{"formula": "ordered In0.125Al0.875N", "sg": "#8", "case": "Re dopant on an In site, ordered alloy", "xc": "DFT-HSE06", "shortest Re–N bond length, q = +4 [Å]": 1.81, "Re off-site displacement, q = +4 [Å]": 0.04, "shortest Re–N bond length, q = +3 [Å]": 1.85, "Re off-site displacement, q = +3 [Å]": 0.05, "shortest Re–N bond length, q = +2 [Å]": 1.90, "Re off-site displacement, q = +2 [Å]": 0.08}